First-principles data

clean (0001) surface of ruthenium, HfCl4 adsorbed on a full inhibitor layer of methanethiol (bound by MeSH → CH3S* + ½ H2; 6.3 per nm²), 1.57 nm² cell, gas at 10 Pa
functional: transition-state theory on r2SCAN+rVV10
remark: not checked against measurements; the inhibitors move aside, over an unknown barrier; with estimated vibrations
log10 of the equilibrium fractional coverage by the intact molecule, ignoring reactions (250 °C): -2.2

amorphous Al2O3 with 7.2 OH per nm², 1,3-diisopropylimidazol-2-ylidene adsorbed, 2.22 nm² cell, gas at 10 Pa
functional: transition-state theory on HSE06-D3(BJ)//r2SCAN+rVV10
remark: not checked against measurements; one patch of a glass that a learned potential made; the slab has a lower form
log10 of the equilibrium fractional coverage by the intact molecule, ignoring reactions (250 °C): 0.0

clean (100)-oriented TiN surface, tricarbonyl(1,3-cyclohexadiene)ruthenium adsorbed on a full inhibitor layer of pyridine (bound by pyridine → C5H4N* + ½ H2; 4.5 per nm²), less one molecule per cell,, 1.78 nm² cell, gas at 10 Pa
functional: transition-state theory on rev-vdW-DF2//r2SCAN+rVV10
remark: not checked against measurements; with estimated vibrations
log10 of the equilibrium fractional coverage by the intact molecule, ignoring reactions (250 °C): -11.8

clean (111) surface of platinum, bis(ethylbenzene)molybdenum adsorbed, 1.07 nm² cell, gas at 10 Pa
functional: transition-state theory on optB88-vdW//r2SCAN+rVV10
remark: not checked against measurements; a structure isn't fully relaxed; crowded by its periodic images; its electronic state is in doubt; the adsorbed molecule has a nearly broken bond
log10 of the equilibrium fractional coverage by the intact molecule, ignoring reactions (250 °C): 0.0

clean (110) surface of tungsten, Mo(CO)6 adsorbed on a full inhibitor layer of hexanethiol (bound by HexSH → C6H13S* + ½ H2; 6.1 per nm²), 1.48 nm² cell, gas at 10 Pa
functional: transition-state theory on r2SCAN+rVV10
remark: not checked against measurements; with estimated vibrations
log10 of the equilibrium fractional coverage by the intact molecule, ignoring reactions (250 °C): -10.6

amorphous MoO3 with an OH density of 4.1 nm⁻², as a model of native Mo oxide, bis(acetylacetonato)dioxomolybdenum adsorbed, 1.46 nm² cell, gas at 10 Pa
functional: transition-state theory on HSE06-D3(BJ)//r2SCAN+rVV10
remark: not checked against measurements; one patch of a glass that a learned potential made
log10 of the equilibrium fractional coverage by the intact molecule, ignoring reactions (250 °C): -0.2

a-HfO2 with a surface OH coverage of 6.7 per nm², pyridine adsorbed, 1.19 nm² cell, gas at 10 Pa
functional: transition-state theory on rev-vdW-DF2//r2SCAN+rVV10
remark: not checked against measurements; one patch of a glass that a learned potential made
log10 of the equilibrium fractional coverage by the intact molecule, ignoring reactions (250 °C): -2.4

methylated amorphous SiO2 (a model of SiOCH), with 2.8 Si-CH3 and 1.4 OH per nm², MoO2Cl2 adsorbed on a full inhibitor layer of acetylacetone (enol) (bound by Hacac + OH* → C5H7O2* + H2O; 0.7 per nm²), 1.45 nm² cell, gas at 10 Pa
functional: transition-state theory on optB88-vdW//r2SCAN+rVV10
remark: not checked against measurements; one patch of a glass that a learned potential made; the slab may have a lower form; with estimated vibrations
log10 of the equilibrium fractional coverage by the intact molecule, ignoring reactions (400 °C): -8.8

amorphous Si3N4 with 4.3 NH2 and 4.3 NH per nm², TiCl4 adsorbed on a full inhibitor layer of acetylacetone (enol) (bound by Hacac + NH2* → C5H7O2* + NH3; 3.4 per nm²), less one molecule per cell,, 1.16 nm² cell, gas at 10 Pa
functional: transition-state theory on optB88-vdW//r2SCAN+rVV10
remark: not checked against measurements; one patch of a glass that a learned potential made; the slab has a lower form; with estimated vibrations
log10 of the equilibrium fractional coverage by the intact molecule, ignoring reactions (250 °C): -3.4

bare Cu(111), methoxo(methyl)bis(methylcyclopentadienyl)hafnium adsorbed on a full inhibitor layer of ethanol (bound by EtOH → C2H5O* + ½ H2; 4.7 per nm²), 1.48 nm² cell, gas at 10 Pa
functional: transition-state theory on optB88-vdW//r2SCAN+rVV10
remark: not checked against measurements; with estimated vibrations
log10 of the equilibrium fractional coverage by the intact molecule, ignoring reactions (250 °C): -7.6

clean (110) surface of molybdenum, 1-hexene adsorbed, 1.12 nm² cell, gas at 10 Pa
functional: transition-state theory on optB88-vdW//r2SCAN+rVV10
remark: not checked against measurements
log10 of the equilibrium fractional coverage by the intact molecule, ignoring reactions (250 °C): 0.0

amorphous Si2N2O functionalized with NH2 at 1.7/nm², OH at 3.4/nm² and NH at 3.4/nm², GeCl4 adsorbed, 1.18 nm² cell, gas at 10 Pa
functional: transition-state theory on HSE06-D3(BJ)//r2SCAN+rVV10
remark: not checked against measurements; includes a surface proton's move; one patch of a glass that a learned potential made; the slab has a lower form
log10 of the equilibrium fractional coverage by the intact molecule, ignoring reactions (250 °C): -6.6

m-ZrO2(-111) hydroxylated with 4.5 bridging OH nm⁻², MoO2Cl2 adsorbed on a full inhibitor layer of butylphosphonic acid (bound by BuPO3H2 + OH* → PC4H10O3* + H2O; 4.5 per nm²), 1.33 nm² cell, gas at 10 Pa
functional: transition-state theory on rev-vdW-DF2//r2SCAN+rVV10
remark: not checked against measurements; the reference layer relaxed to a lower form; with estimated vibrations
log10 of the equilibrium fractional coverage by the intact molecule, ignoring reactions (400 °C): -10.1